DFT results

rVV10 gives C<sub>3</sub>H<sub>6</sub>N<sub>10</sub>O<sub>3</sub> in P1, No. 1 (remark: doubtful) an average electron effective mass of 6.02 m_0.
DFT-HSE06 gives Li2AuTaSe2S2 in Fmm2 an average electron effective mass of 0.37 m_0.
PBEsol+D3(BJ) gives Si<sub>2</sub>C<sub>3</sub> in C2/m, No. 12 (uniaxial [100] strain of +2%, laterally clamped) an average electron effective mass of 0.55 m_0.
DFT-PBEsol predicts that Mg<sub>2</sub>PbCl<sub>6</sub> in P-31m, No. 162 (-1.5% biaxial strain parallel to (0001)) has an average electron effective mass of 0.82 m_0.
DFT (LDA) predicts that 2H-copper aluminum oxide in P6<sub>3</sub>/mmc, No. 194 has an average electron effective mass of 0.71 m_0.
DFT-r2SCAN gives HfSSe in P6<sub>3</sub>mc, No. 186 an average electron effective mass of 0.60 m_0.
TASK predicts that HP1-silicon disulfide (applied [010]–[100] shear of +1.2%) has an average electron effective mass of 0.75 m_0.
DFT-r2SCAN predicts that MgGaF<sub>5</sub> in C2/c, No. 15 has an average electron effective mass of 0.57 m_0.
DFT-r2SCAN gives Ba1 F10 P2 Sr1 in No. 44 an average electron effective mass of 1.71 m_0.
DFT-PBEsol predicts that CuBiW2O8 in P1 (remark: doubtful) has an average electron effective mass of 1.28 m_0.
LMBJ predicts that K<sub>4</sub>Au<sub>2</sub>PBi in Amm2, No. 38 (uniaxially strained by -2% along [100]) has an average electron effective mass of 0.42 m_0.
rMS-RPBEl predicts that C<sub>22</sub>H<sub>12</sub>S<sub>2</sub> in P2<sub>1</sub>, No. 4 (under 4 GPa pressure) has an average electron effective mass of 1.65 m_0.
DFT-HSE06 predicts that Sr<sub>2</sub>GeS<sub>3</sub> in C2/c, No. 15 (remark: doubtful) has an average electron effective mass of 0.65 m_0.
rSCAN predicts that YCoZn4 in F-43m (at 5 GPa) has an average electron effective mass of 0.74 m_0.
HISS predicts that n-butane (C<sub>4</sub>H<sub>10</sub>) (under 1 GPa pressure) has an average electron effective mass of 1.78 m_0.
DFT-PBEsol predicts that Au<sub>2</sub>CdSiS<sub>2</sub>Se<sub>2</sub> in C2, No. 5 has an average electron effective mass of 0.22 m_0.
DFT-PBEsol gives CsLiO<sub>8</sub>BrCl in R3m, No. 160 an average electron effective mass of 0.93 m_0.
DFT-r2SCAN gives YIn<sub>2</sub>AlN<sub>4</sub> in I4/mmm, No. 139 an average electron effective mass of 0.12 m_0.
DFT-r2SCAN gives Mg<sub>2</sub>Pb<sub>3</sub>Se<sub>3</sub>S<sub>2</sub> in Imm2, No. 44 (uniaxially strained by -1.5% along [100]) an average electron effective mass of 0.30 m_0.
DFT-r2SCAN gives KAg2PO4 in I-42m an average electron effective mass of 0.42 m_0.
HSEsol gives Cs<sub>2</sub>NiF<sub>4</sub> in I4/mmm, No. 139 an average electron effective mass of 5.01 m_0.
DFT-r2SCAN predicts that Sr3In2O6 in I4/mmm (-1.5% biaxial strain in the (001) plane) has an average electron effective mass of 0.33 m_0.
rVV10 gives C<sub>2</sub>H<sub>4</sub>S<sub>2</sub> in Pna2<sub>1</sub>, No. 33 (applied [010]–[100] shear of +0.75%) (remark: doubtful: the cell may not be fully relaxed) an average electron effective mass of 2.26 m_0.
HSE06+D3(BJ) gives C12H6N2O2S2 in P21/c (at 6 GPa) (remark: doubtful) an average electron effective mass of 1.26 m_0.
LMBJ predicts that MgB<sub>2</sub>Se<sub>4</sub> in I4/m, No. 87 has an average electron effective mass of 0.52 m_0.
DFT (LDA) gives PZT 50/50 in Pmm2, No. 25 (-0.75% biaxial strain parallel to (001)) (remark: doubtful) an average electron effective mass of 0.88 m_0.
rVV10 gives C<sub>28</sub>H<sub>12</sub>F<sub>4</sub>N<sub>4</sub>O<sub>2</sub>S<sub>2</sub> in P-1, No. 2 (under 3 GPa pressure) (remark: doubtful: the cell isn't fully relaxed) an average electron effective mass of 1.35 m_0.
DFT-PBEsol gives RbKC2 in Cc an average electron effective mass of 1.54 m_0.
mBJ predicts that LuSiO in R-3m, No. 166 (remark: doubtful) has an average electron effective mass of 0.31 m_0.
DFT-r2SCAN gives Ga<sub>7</sub>N<sub>2</sub>P<sub>5</sub> in I-4m2, No. 119 (uniaxially strained by +0.75% along [001]) an average electron effective mass of 0.12 m_0.
rev-vdW-DF2 predicts that Ga<sub>5</sub>Al<sub>3</sub>Se<sub>5</sub>S<sub>3</sub> in P3m1, No. 156 (under 4.5 GPa pressure) has an average electron effective mass of 0.44 m_0.
BLYP predicts that LiTaRhTl in F-43m, No. 216 has an average electron effective mass of 2.84 m_0.